Simulation summary

Q: What does r2SCAN give for Nb4AlGeC2 (P-6m2)?
A: The ρλ product along the least favorable axis is 70.5 ×10⁻¹⁶ Ω m².

Task: estimate the r2SCAN result for Mn3Pd12Si (P4/mmm, #123).
Answer: ρλ product along the least favorable axis 12.6 ×10⁻¹⁶ Ω m² and transport spin polarization 14 %

Q: What does r2SCAN give for CaSc2Ga4 (Immm, #71)?
A: The ρλ product along the least favorable axis is 35.4 ×10⁻¹⁶ Ω m².

Task: estimate the r2SCAN result for BaRhZn2 (R-3m, #166).
Answer: ρλ product along the least favorable axis 50.1 ×10⁻¹⁶ Ω m²

Q: What does r2SCAN give for Ag7Au3Zn (P3m1, #156)?
A: The ρλ product along the least favorable axis is 16.5 ×10⁻¹⁶ Ω m².

Q: What does r2SCAN give for Ca2Pd5Zn2Bi (P4/mbm, #127)?
A: The ρλ product along the least favorable axis is 41.6 ×10⁻¹⁶ Ω m².

Q: What does r2SCAN give for La2Ir3PtGa4 (P-4m2)?
A: The ρλ product along the least favorable axis is 26.8 ×10⁻¹⁶ Ω m².

Task: estimate the r2SCAN result for Hf6AlSn (P4/mmm, #123).
Answer: ρλ product along the least favorable axis 25.1 ×10⁻¹⁶ Ω m²

Q: What does r2SCAN give for Sc2Ti4Si3N3 (C2/c, #15)?
A: The ρλ product along the least favorable axis is 30.9 ×10⁻¹⁶ Ω m².

Task: estimate the r2SCAN result for Sc2RhSi2 (P4/mbm, #127).
Answer: ρλ product along the least favorable axis 21.9 ×10⁻¹⁶ Ω m²

Task: estimate the r2SCAN result for YIrPtGe2 (P4/nmm, #129).
Answer: ρλ product along the least favorable axis 39.7 ×10⁻¹⁶ Ω m²

Q: What does r2SCAN give for SrZn5 (Pnma, #62)?
A: The ρλ product along the least favorable axis is 20.5 ×10⁻¹⁶ Ω m².

Q: What does r2SCAN give for Ti6NiSn2 (P-62m, #189)?
A: The ρλ product along the least favorable axis is 77.2 ×10⁻¹⁶ Ω m².

Task: estimate the r2SCAN result for Ca2NiAu (Amm2, #38).
Answer: ρλ product along the least favorable axis 37.3 ×10⁻¹⁶ Ω m²

Q: What does r2SCAN give for ordered Ga0.25Al0.75 (Pmmm, #47)?
A: The ρλ product along the least favorable axis is 5.73 ×10⁻¹⁶ Ω m².

Q: What does r2SCAN give for Ag6PdF12 (R-3, #148)?
A: The ρλ product along the least favorable axis is 93.5 ×10⁻¹⁶ Ω m² and the transport spin polarization is -100 %.

Q: What does r2SCAN give for SrLa2MgRu (P4/mmm, #123)?
A: The ρλ product along the least favorable axis is 30.7 ×10⁻¹⁶ Ω m².

Task: estimate the r2SCAN result for La3Al2Si4 (C2/m, #12).
Answer: ρλ product along the least favorable axis 23.8 ×10⁻¹⁶ Ω m²

Task: estimate the r2SCAN result for RhIr (R-3m, #166).
Answer: ρλ product along the least favorable axis 4.00 ×10⁻¹⁶ Ω m²

Q: What does r2SCAN give for Cr2Co3Zn (P4/mmm, #123)?
A: The ρλ product along the least favorable axis is 34.7 ×10⁻¹⁶ Ω m² and the transport spin polarization is 24 %.

Q: What does r2SCAN give for Ba5Al5Bi (P-6m2, #187)?
A: The ρλ product along the least favorable axis is 181 ×10⁻¹⁶ Ω m².

Q: What does r2SCAN give for LaSc5Al4 (P4/mmm, #123)?
A: The ρλ product along the least favorable axis is 35.1 ×10⁻¹⁶ Ω m².

Task: estimate the r2SCAN result for Sr2Ta2O5N (P4/mmm, #123).
Answer: ρλ product along the least favorable axis 21.7 ×10⁻¹⁶ Ω m²

Task: estimate the r2SCAN result for Ti6RhAl2 (P-62m, #189).
Answer: ρλ product along the least favorable axis 30.1 ×10⁻¹⁶ Ω m²

Q: What does r2SCAN+rVV10 give for MnTiTe3 (R-3)?
A: The ρλ product along the least favorable axis is 837 ×10⁻¹⁶ Ω m².

Q: What does r2SCAN give for Cu3Ag (P4/mmm, #123)?
A: The ρλ product along the least favorable axis is 8.38 ×10⁻¹⁶ Ω m².

Task: estimate the r2SCAN result for TaNiAu (C2/m).
Answer: ρλ product along the least favorable axis 25.4 ×10⁻¹⁶ Ω m²

Task: estimate the r2SCAN result for Sc6NiBi2 (P-62m, #189).
Answer: ρλ product along the least favorable axis 53.5 ×10⁻¹⁶ Ω m² and transport spin polarization 65 %

Task: estimate the r2SCAN result for Y2Zn2In (Cmmm, #65).
Answer: ρλ product along the least favorable axis 18.2 ×10⁻¹⁶ Ω m²

Task: estimate the r2SCAN result for Hf5Sn4 (P63/mcm, #193).
Answer: ρλ product along the least favorable axis 31.6 ×10⁻¹⁶ Ω m²

Q: What does r2SCAN give for beta-Ta2H (C222)?
A: The ρλ product along the least favorable axis is 9.91 ×10⁻¹⁶ Ω m².

Task: estimate the r2SCAN result for HfNb2Si (Cmcm, #63).
Answer: ρλ product along the least favorable axis 23.5 ×10⁻¹⁶ Ω m²